Calculated properties

When Hf$_{2}$CoAs$_{2}$ (P6$_{3}$/mmc) is calculated with r2SCAN, the J$_{s}$ is 0.12 T and the spin polarization of the density of states at the Fermi level is -36 %. When AmI$_{3}$O$_{9}$ (P2$_{1}$/c) is calculated with r2SCAN, the J$_{s}$ is 0.35 T. We ran r2SCAN on CaFeRuSi$_{2}$ (I$\bar{4}$m2) and found that its J$_{s}$ is 0.33 T and its spin polarization of the density of states at the Fermi level is -17 %. When Mg$_{5}$Ni$_{6}$In (Cmmm) is calculated with r2SCAN, the J$_{s}$ is 0.12 T and the spin polarization of the density of states at the Fermi level is 11 %. We ran r²SCAN+rVV10 on C$_{10}$H$_{18}$Cl$_{4}$CuN$_{4}$ (P$\bar{1}$) and found that its J$_{s}$ is 0.030 T. We ran r²SCAN+rVV10 on CrTa$_{2}$Te$_{6}$ (P$\bar{1}$) and found that its J$_{s}$ is 0.023 T and its spin polarization of the density of states at the Fermi level is -35 %. When Mn$_{3}$Fe$_{9}$Co (P1) is calculated with r2SCAN, the J$_{s}$ is 2.13 T and the spin polarization of the density of states at the Fermi level is -28 %. We ran r²SCAN+U on Rb2Nb6VCl18 (R-3) and found that its J$_{s}$ is 0.056 T. When Co$_{8}$Rh$_{2}$Pt (C2/m) is calculated with r2SCAN, the J$_{s}$ is 1.57 T and the spin polarization of the density of states at the Fermi level is -67 %. When Cs$_{3}$TiF$_{6}$ (Immm) is calculated with r²SCAN+U, the J$_{s}$ is 0.053 T. When Nb$_{2}$VFe$_{5}$B$_{2}$ (P4/mbm) is calculated with r2SCAN, the J$_{s}$ is 0.035 T and the spin polarization of the density of states at the Fermi level is 2 %. We ran r2SCAN on NbNi$_{4}$Rh (F$\bar{4}$3m) and found that its J$_{s}$ is 0.29 T and its spin polarization of the density of states at the Fermi level is -22 %. When CsNaVCl$_{6}$ (C2) is calculated with r²SCAN+U+rVV10, the J$_{s}$ is 0.040 T. When WPd$_{6}$Ga (P4/mmm) is calculated with r2SCAN, the J$_{s}$ is 0.067 T and the spin polarization of the density of states at the Fermi level is 36 %. When Ba$_{2}$MgAl (Imm2) is calculated with r2SCAN, the J$_{s}$ is 0.008 T and the spin polarization of the density of states at the Fermi level is 16 %. We ran r2SCAN on Cs3GdV2O8 (P-3m1) and found that its J$_{s}$ is 0.30 T. When Co4GaS8 (F-43m) is calculated with r2SCAN, the J$_{s}$ is 0.052 T and the spin polarization of the density of states at the Fermi level is -56 %. When Sr2AgRhO6 (P21/c) is calculated with r2SCAN, the J$_{s}$ is 0.35 T and the spin polarization of the density of states at the Fermi level is -96 %. When CaMn$_{2}$(P$_{2}$O$_{7}$)$_{2}$ (P1) is calculated with r²SCAN+U, the J$_{s}$ is 0.31 T. We ran r2SCAN on Ba6RhPt2Au (R3) and found that its J$_{s}$ is 0.010 T and its spin polarization of the density of states at the Fermi level is -26 %. When Ti$_{12}$PtIn$_{3}$ (P4/mmm) is calculated with r2SCAN, the J$_{s}$ is 0.67 T and the spin polarization of the density of states at the Fermi level is 39 %. We ran r²SCAN+U on Li$_{2}$V$_{18}$O$_{39}$ (C2/m) and found that its J$_{s}$ is 0.24 T and its spin polarization of the density of states at the Fermi level is 100 %. When Ca$_{3}$Fe$_{2}$O$_{7}$ (Cmc2$_{1}$) is calculated with r²SCAN+U, the J$_{s}$ is 0.68 T and the spin polarization of the density of states at the Fermi level is 100 %. We ran r2SCAN on La2AgIn3 (Pmm2) and found that its J$_{s}$ is 0.030 T and its spin polarization of the density of states at the Fermi level is -9 %. When FePt$_{2}$Cu (R$\bar{3}$m) is calculated with r2SCAN, the J$_{s}$ is 0.76 T and the spin polarization of the density of states at the Fermi level is -36 %. We ran r²SCAN+U on Cr4WF12 (I4/mmm) and found that its J$_{s}$ is 0.82 T. When Cs$_{2}$RbFe(CN)$_{6}$ (P2$_{1}$/c) is calculated with r2SCAN, the J$_{s}$ is 0.032 T. We ran r2SCAN on CsRbTcF6 (P-31c) and found that its J$_{s}$ is 0.18 T. When MgPdRh$_{2}$O$_{6}$ (Cmmm) is calculated with r2SCAN, the J$_{s}$ is 0.18 T and the spin polarization of the density of states at the Fermi level is -77 %. When CaLa$_{4}$Ru$_{2}$ (P2$_{1}$/m) is calculated with r2SCAN, the J$_{s}$ is 0.030 T and the spin polarization of the density of states at the Fermi level is 1 %. When FeZn$_{5}$ (Cm) is calculated with r2SCAN, the J$_{s}$ is 0.33 T and the spin polarization of the density of states at the Fermi level is -33 %. We ran r2SCAN on CrCo$_{2}$Ir (P4/mmm) and found that its J$_{s}$ is 0.18 T and its spin polarization of the density of states at the Fermi level is -77 %.